Formula & Space group & Method & Remark & Result \\
\hline
Mn1 Nb6 Rh1 & Pm$\bar{3}$, cubic & DFT (r2SCAN) & - & mean Mn spin magnetic moment including the spin polarization it induces 2.49 μB \\
L12 VCo$_3$ & - & DFT (r2SCAN) & - & mean V spin magnetic moment including the spin polarization it induces 1.19 μB; mean Co spin magnetic moment including the spin polarization it induces 1.01 μB \\
Ba1 F6 Mn1 & R$\bar{3}$m, rhombohedral & r²SCAN+U & - & mean Mn spin magnetic moment including the spin polarization it induces 3 μB \\
C$_8$H$_{12}$MnN$_{10}$O$_2$ & Cc, monoclinic & r²SCAN+rVV10 & - & mean Mn spin magnetic moment including the spin polarization it induces 5 μB \\
O7 Si2 Ti2 & C2/m, monoclinic & r²SCAN+U & - & mean Ti spin magnetic moment including the spin polarization it induces 1 μB \\
K2FeP2S6 & P21/c & DFT (r2SCAN) & - & mean Fe spin magnetic moment including the spin polarization it induces 4 μB \\
Ca1 Mn1 S3 Sr1 & Pnma, orthorhombic & DFT (r2SCAN) & - & mean Mn spin magnetic moment including the spin polarization it induces 4.88 μB \\
C$_8$H$_{20}$Cl$_2$CoN$_4$O$_4$ & P$\bar{1}$, triclinic & r²SCAN+rVV10 & - & mean Co spin magnetic moment including the spin polarization it induces 3 μB \\
As2 Cu1 Mn2 O8 & P$\bar{1}$, triclinic & r²SCAN+U & - & mean Cu spin magnetic moment including the spin polarization it induces 1 μB; mean Mn spin magnetic moment including the spin polarization it induces 5 μB \\
Al2 Ir2 Mg1 Mn1 Ti2 & P$\bar{4}$m2, tetragonal & DFT (r2SCAN) & - & mean Mn spin magnetic moment including the spin polarization it induces 4.26 μB \\
CuMgO2 & I41/amd & DFT (r2SCAN) & - & mean Cu spin magnetic moment including the spin polarization it induces 0.70 μB \\
Cr1 Ru3 & Imm2, orthorhombic & DFT (r2SCAN) & - & mean Cr spin magnetic moment including the spin polarization it induces 1.58 μB \\
Ca1 Ir1 O6 Te1 & P$\bar{3}$1c, trigonal & DFT (r2SCAN) & - & mean Ir spin magnetic moment including the spin polarization it induces 1 μB \\
BaCo2Ga2 & Fddd & DFT (r2SCAN) & With all its spins parallel, the crystal lies 53 meV per spin above this order in r2SCAN, which is far less than in the model. So its spins don't follow the model, and none of these values can be relied on & mean Co spin magnetic moment including the spin polarization it induces 0.76 μB \\
La2ScAs2 & P4/mbm & DFT (r2SCAN) & - & mean Sc spin magnetic moment including the spin polarization it induces 0.63 μB \\
Gd1 Hg1 Rb1 S3 & Cmcm, orthorhombic & r²SCAN+rVV10 & - & mean Gd spin magnetic moment including the spin polarization it induces 7 μB \\
SrLa2Fe2O7 & I4/mmm & DFT (r2SCAN) & - & mean Fe spin magnetic moment including the spin polarization it induces 4.64 μB \\
B1 Cr1 F5 & C2/c, monoclinic & r²SCAN+U & - & mean Cr spin magnetic moment including the spin polarization it induces 4 μB \\
O8 Ru1 Sr4 Ti1 & Cmmm, orthorhombic & DFT (r2SCAN) & - & mean Ru spin magnetic moment including the spin polarization it induces 2 μB \\
Ir1 Mn1 O6 Zn1 & P$\bar{3}$1c, trigonal & DFT (r2SCAN) & - & mean Mn spin magnetic moment including the spin polarization it induces 2.9 μB; mean Ir spin magnetic moment including the spin polarization it induces 2.63 μB \\
Co1 O6 Sr2 Te1 & P$\bar{1}$, triclinic & r²SCAN+U & - & mean Co spin magnetic moment including the spin polarization it induces 3 μB \\
Na4 Ni1 O6 Rh1 & C2, monoclinic & DFT (r2SCAN) & - & mean Ni spin magnetic moment including the spin polarization it induces 0.88 μB; mean Rh spin magnetic moment including the spin polarization it induces 1.88 μB \\
alpha-MnSe & - & DFT (r2SCAN) & - & mean Mn spin magnetic moment including the spin polarization it induces 4.8 μB \\
Sr2YWO6 & C2/m & r²SCAN+U & - & mean W spin magnetic moment including the spin polarization it induces 1 μB \\